First-principles data

Task: estimate the PBEsol result for neutral N in an interstitial position in Sc4GeSe3 (space group I4/mmm) (32-atom cell).
Answer: density of states within about 0.4 eV of the Fermi energy 0.374 states/eV per atom

Task: estimate the r2SCAN result for ZrPtSi2 (space group P2_1/m).
Answer: density of states within about 0.4 eV of the Fermi energy 0.222 states/eV per atom

Task: estimate the r2SCAN+SOC result for Ru substituting for Zr (6-fold site) in hexagonal ZrO (space group P-62m) (1 in 18).
Answer: density of states within about 0.4 eV of the Fermi energy 0.205 states/eV per atom

Q: What does optPBE-vdW give for Ta2Se (space group P4/nmm)?
A: The density of states within about 0.4 eV of the Fermi energy is 0.613 states/eV per atom.

Q: What does rVV10 give for a neutral F interstitial in Zr2Sn3S3Se7 (space group Cm) (30-atom cell)?
A: The density of states within about 0.4 eV of the Fermi energy is 0.156 states/eV per atom.

Task: estimate the r2SCAN result for Hf2TiPd2Ni2Sb4 (space group P1).
Answer: density of states within about 0.4 eV of the Fermi energy 0.359 states/eV per atom

Task: estimate the r2SCAN result for a neutral Zn-on-Zr antisite in ZrAgZn2 (space group P4/mmm) (32-atom cell).
Answer: density of states within about 0.4 eV of the Fermi energy 0.479 states/eV per atom

Q: What does HSE06 give for neutral O in an interstitial position in SrCuGa6 (space group P4/mmm) (32-atom cell)?
A: The density of states within about 0.4 eV of the Fermi energy is 0.188 states/eV per atom.